amorphous 1:4:1 indium-gallium-zinc oxide, O atom (bonded to 2 In and 2 Ga at 1.91 to 2.31 Å), defect-free, melt-quenched sample 4 | HSE06 on r²SCAN geometries (remark: such values missed their lab check; a learned potential made the glass) | quadrupole coupling C_Q of ¹⁷O: -2.27 MHz